HSE06 predicts that F$_{C}$-Sc$_{Si}$ in 4H-silicon carbide (P6$_{3}$mc) (4H polytype, charge +1, spin 1/2, on the hexagonal site of C and the quasi-cubic site of Si, about Cs symmetry, nucleus: C with 4 Si at 1.87 to 1.89 Å, 4.57 Å from the atom with the most spin) has a principal ¹³C hyperfine value (smallest in size) of 12.7 MHz, a principal ¹³C hyperfine value (middle in size) of 12.8 MHz, a principal ¹³C hyperfine value (largest in size) of 18.4 MHz and a core-polarization part of the isotropic ¹³C hyperfine coupling of -1.71 MHz.
HSE06 gives B on C's site next to Mg on C's site in C (Fd-3m) (charge 0, spin 1/2, about Cs symmetry, nucleus: C with 4 C at 1.48 to 1.55 Å, 1.48 Å from the atom with the most spin) a principal ¹³C hyperfine value (smallest in size) of -14.5 MHz, a principal ¹³C hyperfine value (middle in size) of -17.9 MHz, a principal ¹³C hyperfine value (largest in size) of -19.6 MHz and a core-polarization part of the isotropic ¹³C hyperfine coupling of 1.02 MHz.